## Pb3P2S8 (110) [P2_13], terminated by half a plane of Pb2S4 over S, from the bulk band edges
r²SCAN+rVV10 results
ionisation energy: 6.07 eV

## calcite-type aluminium orthoborate (01-18) [R-3c], terminated by O over AlBO, from the bulk band edges
DFT-HSE06 results
ionisation energy: 8.86 eV

## RuCaBa3O6 (10-11) [R-3c], terminated by O over BaCa, from the bulk band edges
DFT-r2SCAN results
ionisation energy: 1.90 eV

## α-dibismuth trimolybdenum dodecaoxide (001), terminated by O over Bi (out of BiO), O (out of BiO), O, MoO2 and O, from the bulk band edges
DFT-HSE06 results
ionisation energy: 7.60 eV

## aluminium antimonate (100) [I4_1md], terminated by O over AlSbO2, from the bulk band edges
DFT-r2SCAN results
ionisation energy: 8.19 eV

## BiFeSe3O9 (001) [P2_12_12_1], terminated by Se over O, from the bulk band edges
r²SCAN+U results
ionisation energy: 6.80 eV

## ScAsS3 (001) [Pnma], terminated by S over As, from the bulk band edges
DFT-HSE06 results
ionisation energy: 6.47 eV

## pseudocubic Si3P4 [P-43m], (110) surface, ending in half a plane of SiP2 over P, from the bulk band edges
DFT-r2SCAN results
ionisation energy: 5.57 eV

## SrP3 (20-3) [C2/m], terminated by SrP5 over SrP, from the bulk band edges
DFT-HSE06 results
ionisation energy: 4.23 eV

## MoY2O6 (100) [C2/c], terminated by O over O and Y, from the bulk band edges
DFT-HSE06 results
ionisation energy: 6.91 eV

## TiHf3O8 (010) [P-1], terminated by 2 O over 2 O and 2 Hf, from the bulk band edges
DFT-r2SCAN results
ionisation energy: 7.60 eV

## CdCu2GeTe2Se2 (11-1) [C2], terminated by CdTeSe over Ge, from the bulk band edges
r²SCAN+rVV10 results
ionisation energy: 5.28 eV

## zirconium trisulphide (102) [P2_1/m], terminated by S over S, Zr, S, S, S and S, from the bulk band edges
DFT-HSE06 results
ionisation energy: 6.42 eV

## MoLaN3 (11-20) [R3c], terminated by half a plane of N over half a plane of N and N, from the bulk band edges
DFT-HSE06 results
ionisation energy: 5.68 eV

## NbTiSbO6 (01-1) [P-1], terminated by O (out of NbO) over O, O, Nb (out of NbO) and Sb, from the bulk band edges
DFT-r2SCAN results
ionisation energy: 7.61 eV

## Cu4Gd4Rb2S9 (001) [C2/m], terminated by RbCuS over S, from the bulk band edges
DFT-r2SCAN results
ionisation energy: 4.04 eV

## SnGa4Ba4Se12 (100) [P-42_1c], terminated by Se over Ga and BaSe, from the bulk band edges
DFT-HSE06 results
ionisation energy: 5.67 eV

## In2Ag2SeS3 (110) [C2], terminated by Ag over S and Ag, from the bulk band edges
DFT-HSE06 results
ionisation energy: 6.28 eV

## Fe2TlS3 (10-1) [P2_1/m], terminated by Tl over S, from the bulk band edges
DFT-HSE06 results
ionisation energy: 6.07 eV

## La5O2NS4 [C2/m], (001) surface, ending in half a plane of S over S and La, from the bulk band edges
DFT-r2SCAN results
ionisation energy: 5.57 eV

## AlGa3N4 (001) [Pm], terminated by GaN over GaN and AlN, from the bulk band edges
DFT-HSE06 results
ionisation energy: 6.60 eV

## FeCaO2Cl (001) [C2/m], terminated by Cl over Ca, from the bulk band edges
DFT-HSE06 results
ionisation energy: 6.92 eV

## AgBS2 [C2/c], (11-1) surface, ending in S over Ag, from the bulk band edges
DFT-HSE06 results
ionisation energy: 6.74 eV

## alpha-Hg3S2Cl2 (100), terminated by 2 Cl over 2 Hg, from the bulk band edges
r²SCAN+rVV10 results
ionisation energy: 7.38 eV